DFT results

## hexagonal La2O3 (P-3m1), Ge on La's site next to N on O's site, charge +1, spin 1/2, on the O site with 4 La at a mean 2.39 Å, about C1 symmetry, nucleus: La with 6 O at 2.33 to 2.64 Å and 1 N at 3.26 Å, 3.26 Å from the atom with the most spin
DD-PBE0 on HSE06 geometries results
remark: this charge is never the stable one; the isotropic part lacks core polarization
isotropic ¹³⁹La hyperfine coupling a: -5.71 MHz
axial ¹³⁹La hyperfine coupling b (A∥ = a + 2b): 0.88 MHz